Computed values

Compound; Symmetry; Theory; Static dielectric constant ε0; measured
Cd4SeS3; R3m; r²SCAN and r²SCAN+rVV10; 9; -
ordered BaTe0.5Se2.5; No. 8; r²SCAN and r²SCAN+rVV10; 19; -
Na5Er4Si4O16F; No. 82; DFT (r2SCAN); 11; -
FeAu3O6; No. 12; r²SCAN+U and HSE06; 11; -
TlVO2(SO4)·3H2O; No. 4; DFT (r2SCAN); 9; -
CrMoF6; No. 148; r²SCAN+U and HSE06; 5; -
sodium ditungstate; No. 36; DFT (r2SCAN); 94; Na2W2O7 (Cmce): static permittivity = 8.1 (ceramic, microwave frequency)
Ba3Rh(BO3)3; No. 148; DFT (r2SCAN); 10; -
ZrGeTe3Se; No. 36; r²SCAN and r²SCAN+rVV10; 14; -
Ba2Ca2P2O; No. 139; r²SCAN and r²SCAN+rVV10; 22; -
CaMgSnO4; Imma; DFT (r2SCAN); 9; -
ZnC2O4; P21/c; DFT (r2SCAN); 14; -